DFT results

Ge4SeTe3 (space group Pmc21) by rev-vdW-DF2 → hole mass (harmonic mean over directions) 0.112 m_e
wurtzite-stannite Cu2ZnGeS4 (space group Pmn21), -0.8% uniaxial strain along [010] by DFT-PBEsol → hole mass (harmonic mean over directions) 0.344 m_e, energy relative to the unstrained cell 0.388 meV/atom, uniaxial stress, positive in tension -0.771 GPa
CH4N2Se (space group Pmc21, No. 26) by rVV10 → hole mass (harmonic mean over directions) 1.037 m_e
Y2Zr2S7 (space group Fd-3m, No. 227) by MS0 (remark: doubtful) → hole mass (harmonic mean over directions) 0.543 m_e